First-principles data

Q: What does HSE06 give for FeMgLiO3 (space group Imm2, no. 44) (+1.5% uniaxial strain along [001])?
A: The max. atomic spin moment ms is 4.165 μ_B.